Calculated properties

Calculations on ordered Cd0.25Hg0.75S in No. 160 with PBE0 yield a calculated smallest direct gap of 1.252 eV. With r2SCAN+D3(BJ), we obtain for PtTaS4 in No. 10 a density of states within about 0.2 eV of the Fermi level of 0.529 states/eV per atom. With HSE12, we obtain for Co2NiPt2 in R3m a calculated band gap of 0.0 eV. Calculations on BiIn in No. 129 ((100)-plane biaxial strain: -3.6%) with r2SCAN yield a lattice constant c of 5.120 Å, a density of 8.851 g/cm³, a mean distance to the nearest neighbour of 3.061 Å, a shortest distance from Bi to its first shell of neighbours of 3.061 Å, a longest distance from Bi to its first shell of neighbours of 3.098 Å and a strain normal to the (100) plane of 3.677 %. Experiment gives unstrained BiIn (tetragonal PbO (B10) type, P4/nmm) c = 4.781 Å (X-ray diffraction). Calculations on Cu3LiNaKP2 in No. 160 with PBEsol yield a bulk modulus of 37 GPa. Calculations on ZnSnO2 in No. 11 with LDA (remark: doubtful: it includes the strain energy of another functional's geometry) yield a formation energy of -1.4 eV/atom. Calculations on CuSr in No. 221 with vdW-DF-cx yield a bulk modulus of 39 GPa. Calculations on SeO2 in No. 136 with PBEsol+D3(BJ) (remark: doubtful: it includes the strain energy of another functional's geometry) yield an energy relative to the P1 structure of 252.6 meV/atom. Calculations on Cu2AgRu in No. 10 (using the NiAgCu2 cell parameters) with r2SCAN yield a density of states within about 0.2 eV of the Fermi level of 0.587 states/eV per atom and a mean Fermi velocity of 4.171 10⁵ m/s. Calculations on Cu3Au4Co in No. 156 with EAM (force field) yield an elastic constant C44 of 31.43 GPa, a Poisson's ratio (Hill average) of 0.397, a longitudinal speed of sound in a polycrystal of 3.633 km/s, a transverse speed of sound in a polycrystal of 1.503 km/s and an elastic Debye temperature of 207.3 K. With BLYP, we obtain for BaZnGa2In in I-4m2 (remark: doubtful: it includes the strain energy of another functional's geometry) a formation energy of -0.4 eV/atom. Calculations on AlCd2AgS4 in No. 5 with SevenNet-0 (machine-learned potential) yield a volume of 24 Å³/atom.